Simulation summary

We ran HISS on SrCuRuGe₂ [I-4m2] and found that its lowest q = 0 optical phonon frequency ν_opt (minus sign if imaginary) is 129.6 cm^-1.
When Zr3Nb3C4 [C2] is calculated with optPBE-vdW, the volume is 14.3 A^3/atom.
We ran r²SCAN+D3(BJ) on AgPd₃Al₃ [Imm2] and found that its electronic density of states near the Fermi level (within about 0.4 eV) is 0.330 states/eV per atom and its ΔH_mix relative to Ag₄Al₃ (Immm) and Pd₄Al₃ (Immm) is -48.10 meV per atom.
We ran DFT (PBEsol) on KSnSeS₂ [P1] and found that its formation energy per atom is -0.67 eV per atom.
When NiPtCu8 [P4/m] (-0.8% biaxial strain in the (001) plane) is calculated with PET-MAD-S 1.6 (machine-learned potential), the lowest q = 0 optical phonon frequency ν_opt (minus sign if imaginary) is 113.0 cm^-1.
When W₄Nb₃Mo [Cm] (-0.75% isotropic strain within the (001) plane) is calculated with r2SCAN meta-GGA, the longest W bond length in the first coordination shell is 2.836 Å and the strain component in the direction normal to (001) is 0.852 %.
When La₄SiGeS₂ [I-4m2] is calculated with PET-OMat-S (machine-learned potential), the Hill shear modulus is 35.77 GPa, the isotropic Young's modulus in the Voigt–Reuss–Hill (VRH) scheme is 90.46 GPa, the single-crystal elastic constant C11 is 142.3 GPa, the single-crystal elastic constant C12 is 27.41 GPa, the single-crystal elastic constant C13 is 22.08 GPa and the single-crystal elastic constant C33 is 148.1 GPa.
We ran WC on ZrAlSe [P4/nmm] (on the lattice of ZrGaSe) and found that its electronic density of states near the Fermi level (within about 0.2 eV) is 0.483 states/eV per atom.
We ran DD-RSH-CAM on Sr2OS [R-3m] and found that its theoretical minimum direct energy gap is 4.749 eV.
We ran DFT (PBEsol) on MgY₂GeO₆ [R-3] and found that its electron band mass is 0.52 mₑ.
We ran LDA (VWN) on Sr₂AuP [Fm-3m] and found that its theoretical minimum direct energy gap is 0.848 eV.
When Al3PAs2 [Imm2] (at 8 GPa) is calculated with DFT (PBEsol) (remark: without LO-TO splitting), the highest phonon wavenumber at q = 0 (without LO–TO splitting) is 469 cm^-1.
We ran r2SCAN meta-GGA on Al₃AsSb₂ [P3m1] and found that its length of lattice vector a is 4.255 Å, its lattice parameter c is 10.43 Å, its density ρ is 4.054 g cm⁻³, its average nearest-neighbor distance ⟨d_NN⟩ is 2.566 Å, its distance from antimony to the closest atom in its first coordination shell is 2.634 Å and its longest Sb bond length in the first coordination shell is 2.671 Å.
When rock salt silver chloride [Fm-3m] ([111] axis strained uniaxially by -1.6%) is calculated with GFN1-xTB (tight binding), the strain-induced change in total energy is 0.134 meV per atom and the applied uniaxial stress (σ > 0 for tension) is -0.123 GPa.
When MgCd2S3 [P-3m1] is calculated with r²SCANh, the theoretical energy gap is 2.02 eV.
When ZnCrF6 [R-3] (+1.2% uniaxial strain along [0001]) is calculated with HISS, the volume is 12.8 A^3/atom.